otherwise H-passivated 4H-SiC (000-1) surface, reaction CH3* + H* → CH2* + H2(g) (elimination from an adsorbed fragment; the group's H leaves with the other site's H) at two neighbouring top atoms (C-CH3 and C-H), A_cell = 0.98 nm² | HSE06-D3(BJ)//r²SCAN+rVV10 (remark: its k-points omit Γ, so the gap may be too wide) | computed gap of the thin slab with its surface states (before the step): 3.80 eV | highest occupied level of the slab (before the step, relative to vacuum): -4.58 eV | lowest unoccupied level of the slab (before the step, relative to vacuum): -0.78 eV | computed gap of the thin slab with its surface states (at the transition state): 1.55 eV | computed gap of the thin slab with its surface states (after the step, with any gaseous product gone): 1.61 eV | highest occupied level of the slab (after the step, with any gaseous product gone, relative to vacuum): -4.41 eV
AlN(10-10), with one F on each top Al and one H on each top N, etch step *AlF + HCl(g) → *AlF-Cl + H (on 1 N) (HCl splitting its H-Cl bond), 0.93 nm² cell | r²SCAN+rVV10 | computed gap of the thin slab with its surface states (before the step): 5.27 eV | computed gap of the thin slab with its surface states (at the transition state): 5.25 eV | computed gap of the thin slab with its surface states (with the products adsorbed): 5.25 eV
a-Si3N4 surface at coverages of 4.3 nm⁻² for NH2 and 4.3 nm⁻² for NH, etch step (*N)3Si(NH2) + HF(g) + NH3(g) → (*N)3SiF + NH3(g) + NH3(g) (HF replacing NH2, with NH3 as the proton's relay), scission of the 1.73 Å bond at the Si with starting Si-N bonds of 1.73, 1.73, 1.79 and 1.79 Å, in-plane cell area 1.16 nm² | HSE06-D3(BJ)//r²SCAN+rVV10 (remark: its edge-sharing tetrahedra may be unusually reactive; one patch of a glass that a learned potential made; one site of one small amorphous model; the surface is metastable, as it has a lower form) | computed gap of the thin slab with its surface states (after the step, with any gaseous product gone): 4.56 eV | highest occupied level of the slab (after the step, with any gaseous product gone, relative to vacuum): -5.56 eV | lowest unoccupied level of the slab (after the step, with any gaseous product gone, relative to vacuum): -1.00 eV
amorphous SiO2 with 4.1 OH per nm², etch step (*O)3SiF + PF3(g) → (*O)2SiF2 + *OPF2 (PF3 breaking the Si-O back bond), at the Si that starts bonded to F at 1.58, O at 1.60, O at 1.61 and O at 1.63 Å, whose 1.63 Å bond breaks, 1.45 nm² cell | HSE06-D3(BJ)//r²SCAN+rVV10 (remark: one patch of a glass that a learned potential made; one site of one small amorphous model; the reference surface relaxed to a lower form; the surface is metastable, as it has a lower form) | computed gap of the thin slab with its surface states (before the step): 7.36 eV | highest occupied level of the slab (before the step, relative to vacuum): -9.26 eV | lowest unoccupied level of the slab (before the step, relative to vacuum): -1.91 eV | computed gap of the thin slab with its surface states (at the transition state): 6.79 eV | computed gap of the thin slab with its surface states (with the products adsorbed): 6.70 eV
OH-passivated Si(111) with one OH per outermost Si atom, etch step (*Si)3Si(OH) + HBr(g) → (*Si)3SiBr + H2O(g) (HBr replacing OH), A_cell = 1.15 nm² | HSE06-D3(BJ)//r²SCAN+rVV10 (remark: its k-points omit Γ, so the gap may be too wide) | computed gap of the thin slab with its surface states (before the step): 1.74 eV | highest occupied level of the slab (before the step, relative to vacuum): -4.91 eV | lowest unoccupied level of the slab (before the step, relative to vacuum): -3.17 eV | computed gap of the thin slab with its surface states (after the step, with any gaseous product gone): 1.75 eV | highest occupied level of the slab (after the step, with any gaseous product gone, relative to vacuum): -5.17 eV | lowest unoccupied level of the slab (after the step, with any gaseous product gone, relative to vacuum): -3.43 eV
clean (11-20) GaN, reaction GeH4(g) → GeH3* + H* (dissociative adsorption; GeH3 goes to the Ga atom and H to the N atom) at two bonded surface atoms (bare Ga and bare N), A_cell = 1.14 nm² | r²SCAN+rVV10 (remark: its k-points omit Γ, so the gap may be too wide) | computed gap of the thin slab with its surface states (before the step): 3.08 eV | computed gap of the thin slab with its surface states (with the products adsorbed): 2.60 eV
Cl-terminated Si0.5Ge0.5(100)-(2×1) with one Cl per dimer atom, etch step (*GeCl)(*Si)2SiCl + HCl(g) → (*Si)2SiCl2 + *GeHCl (HCl breaking the Si-Ge dimer bond), reacting Si initially bonded to Cl (2.05 Å), Si (2.34 Å), Si (2.36 Å) and Ge (2.47 Å), breaking the 2.47 Å bond, cell area 1.22 nm² | HSE06-D3(BJ)//r²SCAN+rVV10 (remark: its k-points omit Γ, so the gap may be too wide; one random arrangement of the alloy) | computed gap of the thin slab with its surface states (before the step): 1.89 eV | highest occupied level of the slab (before the step, relative to vacuum): -6.56 eV | lowest unoccupied level of the slab (before the step, relative to vacuum): -4.67 eV | computed gap of the thin slab with its surface states (at the transition state): 1.80 eV | computed gap of the thin slab with its surface states (with the products adsorbed): 1.94 eV
pristine wurtzite ZnO(10-10), etch step *Zn + *OH + HCl(g) → *Zn-Cl + H2O(g) (HCl turning OH into H2O; once the site has reacted with 1 HCl), A_cell = 1.34 nm² | HSE06-D3(BJ)//r²SCAN+rVV10 | computed gap of the thin slab with its surface states (before the step): 2.53 eV | highest occupied level of the slab (before the step, relative to vacuum): -6.88 eV | lowest unoccupied level of the slab (before the step, relative to vacuum): -4.34 eV | computed gap of the thin slab with its surface states (after the step, with any gaseous product gone): 2.55 eV | highest occupied level of the slab (after the step, with any gaseous product gone, relative to vacuum): -7.06 eV | lowest unoccupied level of the slab (after the step, with any gaseous product gone, relative to vacuum): -4.51 eV